Calculated properties

## Ge$_{8}$Se$_{7}$S (space group No. 2)
G0W0 with spin-orbit coupling results
computed band gap: 1.58 eV

## GaIn$_{5}$Mg$_{4}$ (space group No. 2)
r2SCAN meta-GGA results
net moment: 0.00 μB/atom

## NpNbO4 (space group C2/c)
DFT (PBEsol) results
energy to lift an f electron into the empty bands, in the Hubbard-I limit: 2.2 eV

## orthorhombic zinc tin nitride (space group No. 33), elements: metals
r2SCAN meta-GGA results
energy of the cheapest swap of two unlike atoms: 1.14 eV

## Al$_{5}$Ge (space group No. 65), (1 5 1) slab
DFT (PBEsol) results
surface energy: 0.91 J/m2

## AuSrSi$_{3}$ (space group No. 107)
r2SCAN meta-GGA results
volume: 19.4 Å³/atom

## BiBa$_{4}$AsO (space group No. 107)
r2SCAN+rVV10 results
bulk modulus: 37 GPa

## Al$_{2}$BiSe$_{4}$ (space group No. 126)
r2SCANh results
computed band gap: 3.11 eV

## Ag$_{3}$SbTe$_{4}$ (space group No. 121)
r2SCAN+rVV10 results
energy of formation: -0.01 eV/atom

## In$_{5}$Co$_{13}$Sc$_{36}$ (space group No. 12)
r2SCAN meta-GGA results
density: 4.53 g/cm³
energy above competing phases: 14 meV/atom
cohesive energy: 4.31 eV/atom
states at Fermi level: 0.72 per eV per atom

## Mo$_{2}$SrBaO$_{6}$ (space group No. 225)
r2SCAN meta-GGA results
volume: 13.0 Å³/atom

## copper (space group No. 225), spin-unpolarized
r2SCAN meta-GGA results
energy of formation: 0.00 eV/atom

## Hg$_{3}$TeSe$_{2}$ (space group No. 9)
HSE06+D3 results
density: 8.23 g/cm³
energy above competing phases: 6 meV/atom

## Ti2GaN (space group P63/mmc)
r2SCAN, quasi-harmonic to first order results
mean linear thermal expansion at 300 K by r2SCAN: 8.0 10⁻⁶/K
mean linear thermal expansion from 300 to 1000 K by r2SCAN: 9.3 10⁻⁶/K
mean Grüneisen parameter at 300 K by r2SCAN: 1.53
thermal pressure coefficient at 300 K by r2SCAN: 4.01 MPa/K

## Cu$_{2}$Sr$_{3}$O$_{5}$ (space group No. 71)
r2SCAN meta-GGA results
bulk modulus: 113 GPa

## In$_{6}$TeO$_{12}$ (space group No. 148)
HSE06 hybrid DFT results
volume: 12.2 Å³/atom